amorphous phase of In-Ga-Zn-O with 3:1:1 cation stoichiometry, O atom (neighbours Ga at 1.82 Å (which has 5 O), Ga at 1.85 Å (4 O), In at 2.47 Å (6 O); 2.35 Å from the defect) at an O vacancy with one H 2.8 Å away (charge -1; as H on metal; the missing O was bonded to 3 In; the metals nearest to the vacant site are In at 1.6 Å, In at 1.8 Å, In at 2.3 Å, In at 3.2 Å and Ga at 3.6 Å)
functional: r2SCAN ΔSCF
remark: not checked against measurements; a learned potential made the glass; it may ionize in a larger cell; metals trap two of the electrons, and in HSE06 such forms are almost never as stable as charge +1; without the cell's charged background, about 0.2 eV higher per unit of positive charge
core-electron binding energy shift ΔCEBE of O 1s from the O mean in the defect-free film: -0.12 eV

alpha-Al2O3 in R-3c, Hf on Al's site next to a vacancy of Al, charge -2, atom: O with 2 Al at 1.75 to 1.85 Å and 1 Hf at 1.89 Å, 1.9 Å from the defect
functional: r2SCAN ΔSCF
remark: such values missed their lab check
O 1s core-level shift relative to the perfect crystal: -1.16 eV
initial-state component of the oxygen 1s XPS chemical shift, referenced to the defect-free host: -0.99 eV
screening contribution to the O 1s binding-energy shift with respect to the pristine crystal: -0.17 eV

SiO2 on (001)-oriented Si with 1.5% compressive biaxial strain applied, O atom (bonded to 2 Si at 1.55 to 1.70 Å with an angle of 173°; 3.2 Å from the defect's centre; 5.7 Å into the amorphous SiO2 from the interface) at interstitial H (charge -1; 5.1 Å into the amorphous SiO2 from the interface) in a stack
functional: PBEsol ΔSCF on HSE06 geometries
remark: atoms' shifts narrowly missed their lab check; one small model of the interface
ΔBE (O 1s, same atom, with defect minus without): -2.20 eV
O 1s binding-energy shift excluding final-state screening, vs. the same atom with no defect: -2.05 eV
O 1s chemical shift due to final-state effects, relative to the same atom in the defect-free system: -0.15 eV

Al2O3-covered 4H-SiC(0001), O atom (bonded to 2 Al at 1.74 to 1.79 Å with an angle of 116°; 3.2 Å from the defect's centre; 3.1 Å into the amorphous Al2O3 from the interface at the Si face (0001) of 4H-SiC) at an O vacancy (charge 0; 2.9 Å into the amorphous Al2O3 from the interface at the Si face (0001) of 4H-SiC) in a stack
functional: r2SCAN ΔSCF on HSE06 geometries
remark: atoms' shifts narrowly missed their lab check; one small model of the interface
ΔBE (O 1s, same atom, with defect minus without): -0.07 eV

amorphous ternary oxide containing indium and zinc in a mole ratio of 1 to 5, O atom (neighbours Zn at 1.94 Å (which has 4 O), Zn at 1.95 Å (4 O), Zn at 2.09 Å (5 O), In at 2.15 Å (5 O)), defect-free, quenched sample 4
functional: r2SCAN ΔSCF
remark: not checked against measurements; a learned potential made the glass
core-electron binding energy shift ΔCEBE of O 1s from the O mean in the defect-free film: -0.14 eV

amorphous In-Ga-Zn oxide (In:Ga:Zn = 3:2:1), O atom (neighbours Ga at 1.86 Å (which has 4 O), Zn at 1.92 Å (4 O), In at 2.15 Å (5 O); 2.91 Å from the defect) at an O vacancy (charge 0; the missing O was bonded to 3 In; nearest metals In at 1.7 Å, In at 2.0 Å, In at 2.3 Å, Ga at 3.0 Å and Ga at 3.5 Å)
functional: HSE06 ΔSCF on r2SCAN geometries
remark: not checked against measurements; a learned potential made the glass
core-electron binding energy shift ΔCEBE of O 1s from the O mean in the defect-free film: 0.00 eV

α-cristobalite SiO2(101) with 4.9 single silanols per nm², O atom (in C4H10AlO3; bonded to O and C; accepting an H bond from O) of the adsorbed product of the step O-AlEt2* + O3 → O-AlEt(CH2CH2-OOOH)* (earlier: AlEt3 monomer binds at O-H and loses Et as C2H6), coverage 0.61 per nm²
functional: r2SCAN ΔSCF on r2SCAN+rVV10 geometries
remark: not checked against measurements; the product may have lower forms; less sure, as electrons probably drifted into a level that the hole pulls down
chemical shift ΔEb of the oxygen 1s binding energy relative to oxygen bonded to oxygen in O3 vapour: -2.94 eV
final-state part of ΔBE(O 1s) vs. O bonded to O in O3(g): -1.79 eV

tetragonal O3SrTi in I4/mcm, No. 140, substitutional magnesium impurity at the titanium site adjacent to an oxygen monovacancy (MgTi–VO), charge 0, on the O site with 2 Ti at 1.96 Å and 4 Sr at 2.76 Å, atom: O with 1 Ti at 1.86 Å, 1 Mg at 1.99 Å and 4 Sr at 2.67 to 2.89 Å, 2.0 Å from the defect
functional: PBEsol ΔSCF on r2SCAN geometries
remark: such values missed their lab check
O 1s core-level shift relative to the same site in the perfect crystal: -0.09 eV
O 1s core-level shift with respect to the site-averaged pristine bulk value: -0.09 eV

amorphous ternary oxide containing indium and gallium in a mole ratio of 1 to 5, O atom (neighbours Ga at 1.88 Å (which has 4 O), Ga at 1.93 Å (5 O), Ga at 1.95 Å (5 O); 2.73 Å from the defect) at an O vacancy holding two H (charge 0; as two H on metals; the missing O was bonded to 1 In and 2 Ga; nearest metals Ga at 1.6 Å, Ga at 2.1 Å, In at 2.4 Å, Ga at 3.2 Å and Ga at 3.6 Å)
functional: HSE06 ΔSCF on r2SCAN geometries
remark: not checked against measurements; a learned potential made the glass
core-electron binding energy shift ΔCEBE of O 1s from the O mean in the defect-free film: -0.71 eV

Al2O3 on (0001)-oriented GaN, O atom (bonded to 3 Al at 1.77 to 1.99 Å; 2.5 Å from the defect's centre; 4.2 Å into the amorphous Al2O3 from the interface at the N face (000-1) of GaN) at interstitial H (charge -1; 4.2 Å into the amorphous Al2O3 from the interface at the Ga face (0001) of GaN) in a stack
functional: r2SCAN ΔSCF on HSE06 geometries
remark: atoms' shifts narrowly missed their lab check; one small model of the interface; the glass has partly ordered
ΔBE (O 1s, same atom, with defect minus without): -1.03 eV

hydroxylated hexagonal La2O3(0001), with 10.0 OH per nm², surface O atom (bonded to H and 2 La, and to Ta of the adsorbate; donating an H bond to O; 0.1 Å above the adsorbate-free surface's top heavy atom) beside the adsorbed product of the step O-H* + Ta(NMe2)5 → O-Ta(NMe2)4* + HNMe2, coverage 0.83 per nm²
functional: r2SCAN ΔSCF on r2SCAN+rVV10 geometries
remark: its lab check passed, but had no case like this; one of several forms of this termination; the surface is metastable, as it has a lower form; the substrate's O line converged slowly; the product may have lower forms; a little less sure, as it converged slowly
O 1s chemical shift referenced to the substrate's own O 1s line: 2.55 eV
O 1s core-level shift from the substrate line (final-state part only): 1.08 eV

amorphous HfO2/amorphous SiO2 heterostructure, O atom (bonded to 2 Si at 1.59 to 1.64 Å with an angle of 124°; 2.7 Å from the defect's centre; 2.2 Å into the amorphous SiO2 from the interface) at an O vacancy with added 2 F (charge 0; 0.5 Å into the amorphous HfO2 from the interface) in a stack
functional: PBEsol ΔSCF on HSE06 geometries
remark: atoms' shifts narrowly missed their lab check; one small model of the interface; includes a wider rearrangement of the stack
ΔBE (O 1s, same atom, with defect minus without): 0.60 eV
O 1s binding-energy shift excluding final-state screening, vs. the same atom with no defect: 0.49 eV
O 1s chemical shift due to final-state effects, relative to the same atom in the defect-free system: 0.11 eV

hydroxylated bixbyite In2O3(111), with 3.4 bridging OH per nm², O atom (in C9H21O3Ti; bonded to C and Ti) of the adsorbed product of the step O-H* + Ti(OiPr)4 → O-Ti(OiPr)3* + iPrOH, coverage 0.56 per nm²
functional: r2SCAN ΔSCF on r2SCAN+rVV10 geometries
remark: not checked against measurements; the product may have lower forms
core-electron binding-energy shift of O 1s relative to O bonded to C and Ti in Ti(OiPr)4 vapour: -0.22 eV
initial-state part of the O 1s shift (relative to O bonded to C and Ti in gaseous Ti(OiPr)4): 0.58 eV
final-state (screening) part of the O 1s shift (relative to O bonded to C and Ti in gaseous Ti(OiPr)4): -0.80 eV

(2×1)-reconstructed Ge(100) surface with each dimer atom capped by one H, O atom (bonded to 2 Ge of the surface) of reacted RuO4 (split into GeHO3Ru (with GeH from the slab, on Ge) and O (on Ge)), coverage 0.78 per nm²
functional: HSE06 ΔSCF on r2SCAN+rVV10 geometries
remark: not checked against measurements; other products may be lower
ΔBE(O 1s) vs. O bonded to Ru in RuO4(g): -5.11 eV

monoclinic HfO2 in P21/c, No. 14, substitutional aluminum impurity at the hafnium site adjacent to lithium at an interstitial site (Al_Hf–Li_i), charge 0, atom: O with 1 Li at 2.00 Å, 1 Al at 2.01 Å and 2 Hf at 2.13 to 2.20 Å, 2.0 Å from the defect
functional: r2SCAN ΔSCF
remark: such values missed their lab check
O 1s core-level shift relative to the same site in the perfect crystal: -0.11 eV
O 1s core-level shift with respect to the site-averaged pristine bulk value: -0.35 eV
initial-state O 1s binding-energy shift with respect to the corresponding site in the pristine crystal: -0.13 eV
final-state term of the O 1s CLS (referenced to the equivalent site in the defect-free bulk): 0.02 eV

amorphous Ga-Zn oxide (Ga:Zn = 1:1), O atom (neighbours Ga at 1.84 Å (which has 4 O), Ga at 1.85 Å (4 O), Ga at 2.01 Å (5 O)), defect-free, quenched sample 4
functional: HSE06 ΔSCF on r2SCAN geometries
remark: not checked against measurements; a learned potential made the glass
core-electron binding energy shift ΔCEBE of O 1s from the O mean in the defect-free film: 0.43 eV

amorphous ternary oxide containing indium and zinc in a mole ratio of 2 to 1, O atom (neighbours In at 2.11 Å (which has 6 O), In at 2.11 Å (4 O), In at 2.12 Å (5 O), In at 2.44 Å (6 O); 2.63 Å from the defect) at interstitial H (charge -1; as H on metal; nearest metals In at 1.8 Å, In at 1.9 Å, In at 3.0 Å, In at 3.4 Å and Zn at 3.7 Å)
functional: r2SCAN ΔSCF
remark: not checked against measurements; a learned potential made the glass; usually not the lowest form at this charge; includes a lasting rearrangement of the glass; without the cell's charged background, about 0.2 eV higher per unit of positive charge
core-electron binding energy shift ΔCEBE of O 1s from the O mean in the defect-free film: 0.11 eV

Al2O3 on GaAs(001) with Ga termination, O atom (bonded to 1 Al at 1.78 Å and 2 Ga at 1.85 to 2.26 Å; 2.3 Å from the defect's centre; 0.2 Å into the amorphous Al2O3 from the interface) at a Ga dangling bond (backed by two As and one O) (charge -1; 0.2 Å into the GaAs from the interface) in a stack
functional: HSE06 ΔSCF
remark: atoms' shifts narrowly missed their lab check; one small model of the interface; includes a wider rearrangement of the stack
oxygen 1s binding energy minus its average over the interior of the amorphous Al2O3 lacking the defect: -1.91 eV

pristine (010) facet of β-phase Ga2O3, O atom (bonded to Mo, and to Ga of the surface) of intact adsorbed MoO2Cl2, coverage 0.73 per nm²
functional: r2SCAN ΔSCF on r2SCAN+rVV10 geometries
remark: not checked against measurements; the surface is metastable, as it has a lower form; at best metastable, as a reacted form is lower; less sure, as electrons probably drifted into a level that the hole pulls down
ΔBE(O 1s) vs. O bonded to Mo in MoO2Cl2(g): -1.48 eV
core-hole screening part of the O 1s CLS relative to O bonded to Mo in an isolated MoO2Cl2 molecule: -1.45 eV

amorphous phase of In-Ga-Zn-O with 1:3:6 cation stoichiometry, O atom (of a hydroxyl; neighbours Ga at 1.92 Å (which has 3 O), Zn at 2.09 Å (4 O), Zn at 2.11 Å (4 O); H at 0.984 Å; 0.98 Å from the defect) at an O vacancy holding two H (charge +2; as one H on metal and a hydroxyl; the missing O was bonded to 1 Ga and 3 Zn; nearest metals Ga at 1.6 Å, Zn at 2.1 Å, Zn at 2.1 Å, Zn at 2.6 Å and In at 3.4 Å)
functional: r2SCAN ΔSCF
remark: a learned potential made the glass; without the cell's charged background, about 0.2 eV higher per unit of positive charge
core-electron binding energy shift ΔCEBE of O 1s from the O mean in the defect-free film: 2.09 eV

amorphous ternary oxide containing indium and gallium in a mole ratio of 1 to 2, O atom (of a hydroxyl; neighbours Ga at 1.81 Å (which has 4 O), Ga at 2.06 Å (4 O); H at 0.981 Å; 0.98 Å from the defect) at interstitial H (charge -1; as a hydroxyl; nearest metals Ga at 2.4 Å, Ga at 2.5 Å, Ga at 2.7 Å, Ga at 2.8 Å and In at 3.2 Å)
functional: LAK ΔSCF on r2SCAN geometries
remark: a learned potential made the glass; it may ionize in a larger cell; metals trap two of the electrons, and in HSE06 such forms are almost never as stable as charge +1; without the cell's charged background, about 0.2 eV higher per unit of positive charge
core-electron binding energy shift ΔCEBE of O 1s from the O mean in the defect-free film: 0.64 eV

amorphous In-Ga oxide (In:Ga = 1:1), O atom (neighbours Ga at 1.85 Å (which has 4 O), In at 2.10 Å (5 O), In at 2.18 Å (6 O); 3.98 Å from the defect) at an O vacancy (charge +2; the missing O was bonded to 3 Ga; nearest metals Ga at 2.0 Å, Ga at 2.2 Å, Ga at 2.3 Å, Ga at 3.2 Å and In at 3.5 Å)
functional: LAK ΔSCF on r2SCAN geometries
remark: not checked against measurements; a learned potential made the glass; without the cell's charged background, about 0.2 eV higher per unit of positive charge
core-electron binding energy shift ΔCEBE of O 1s from the O mean in the defect-free film: -0.15 eV

a-InGaZnO4 model prepared by cooling at 270 K/ps, O atom (of a hydroxyl; neighbours In at 2.10 Å (which has 5 O), Zn at 2.14 Å (4 O), Zn at 2.23 Å (4 O); H at 0.975 Å; 0.97 Å from the defect) at interstitial H (charge +1; as a hydroxyl; nearest metals Zn at 2.3 Å, Zn at 2.6 Å, In at 2.7 Å, Ga at 2.7 Å and Zn at 2.7 Å)
functional: r2SCAN ΔSCF
remark: a learned potential made the glass; without the cell's charged background, about 0.2 eV higher per unit of positive charge
core-electron binding energy shift ΔCEBE of O 1s from the O mean in the defect-free film: 1.51 eV

amorphous In-Ga-Zn oxide (In:Ga:Zn = 1:3:2), O atom (neighbours Ga at 1.89 Å (which has 4 O), Zn at 1.93 Å (3 O), Ga at 1.96 Å (5 O); 2.99 Å from the defect) at an O vacancy (charge 0; the missing O was bonded to 2 Ga and 1 Zn; nearest metals Ga at 1.5 Å, Ga at 1.6 Å, Zn at 1.9 Å, Ga at 3.5 Å and Zn at 3.5 Å)
functional: LAK ΔSCF on r2SCAN geometries
remark: not checked against measurements; a learned potential made the glass
core-electron binding energy shift ΔCEBE of O 1s from the O mean in the defect-free film: -0.15 eV